Compound; Space group; Theory; Remark; Result
Ga1 In1 Se2 Te2 Zn1; P1, no. 1; r²SCAN+rVV10 and r²SCAN; signs depend on the cell's orientation; "piezoelectric matrix element e11 (stress-charge form) -0.05 C m⁻²; piezoelectric matrix element e12 (stress-charge form) -0.02 C m⁻²; piezoelectric matrix element e13 (stress-charge form) -0.03 C m⁻²; piezoelectric matrix element e14 (stress-charge form) 0.10 C m⁻²; piezoelectric matrix element e15 (stress-charge form) -0.06 C m⁻²; piezoelectric matrix element e16 (stress-charge form) 0.01 C m⁻²"
Hf1 O7 Si2 V1; C2, no. 5; r²SCAN+U and HSE06; signs depend on the cell's orientation; "piezoelectric matrix element e34 (stress-charge form) 0.14 C m⁻²; piezoelectric matrix element e36 (stress-charge form) -0.02 C m⁻²"
CuAl5Se8; C2; r2SCAN meta-GGA; signs depend on the cell's orientation; "piezoelectric matrix element e14 (stress-charge form) 0.01 C m⁻²; piezoelectric matrix element e16 (stress-charge form) 0.06 C m⁻²; piezoelectric matrix element e21 (stress-charge form) 0.08 C m⁻²; piezoelectric matrix element e22 (stress-charge form) -0.03 C m⁻²; piezoelectric matrix element e23 (stress-charge form) -0.08 C m⁻²; piezoelectric matrix element e25 (stress-charge form) -0.01 C m⁻²"
Ag2ZnSiSe4; I-4; r2SCAN meta-GGA; signs depend on the cell's orientation; "piezoelectric matrix element e14 (stress-charge form) 0.33 C m⁻²; piezoelectric matrix element e15 (stress-charge form) -0.02 C m⁻²; piezoelectric matrix element e31 (stress-charge form) -0.04 C m⁻²; piezoelectric matrix element e36 (stress-charge form) 0.06 C m⁻²"
Ba1 O2 Sr1 Te2 Zn2; P3m1, no. 156; r2SCAN meta-GGA; signs depend on the cell's orientation; "piezoelectric matrix element e15 (stress-charge form) -0.32 C m⁻²; piezoelectric matrix element e22 (stress-charge form) -0.01 C m⁻²; piezoelectric matrix element e31 (stress-charge form) -0.12 C m⁻²; piezoelectric matrix element e33 (stress-charge form) -0.15 C m⁻²"
Ag2 S4 Si1 Sn1; Pmn21, no. 31; r2SCAN meta-GGA; signs depend on the cell's orientation; "piezoelectric matrix element e15 (stress-charge form) 0.14 C m⁻²; piezoelectric matrix element e24 (stress-charge form) -0.22 C m⁻²; piezoelectric matrix element e31 (stress-charge form) 0.01 C m⁻²; piezoelectric matrix element e32 (stress-charge form) -0.14 C m⁻²; piezoelectric matrix element e33 (stress-charge form) 0.45 C m⁻²"
C4H6FN3Zn; I-42d; r²SCAN+rVV10 and r²SCAN; signs depend on the cell's orientation; "piezoelectric matrix element e14 (stress-charge form) 0.00 C m⁻²; piezoelectric matrix element e36 (stress-charge form) -0.05 C m⁻²"
Hg1 Mg3 Se4; Pmn21, no. 31; r²SCAN+rVV10 and r²SCAN; signs depend on the cell's orientation; "piezoelectric matrix element e15 (stress-charge form) -0.19 C m⁻²; piezoelectric matrix element e24 (stress-charge form) -0.19 C m⁻²; piezoelectric matrix element e31 (stress-charge form) -0.21 C m⁻²; piezoelectric matrix element e32 (stress-charge form) -0.21 C m⁻²; piezoelectric matrix element e33 (stress-charge form) 0.37 C m⁻²"